DFT (PBEsol) predicts that Ba2BrN2 (space group C2/c) has a bulk modulus B0 of 41 GPa.

PET-MAD-S 1.6 (machine-learned potential) predicts that AgAl2LiS4 (space group I-4) has a bulk modulus B0 of 54 GPa.

DFT (PBEsol) predicts that Al6BaRh (space group P4/mmm) has a bulk modulus B0 of 78 GPa.

HSE06 hybrid DFT predicts that Au5Y (space group P-62m) has a bulk modulus B0 of 117 GPa.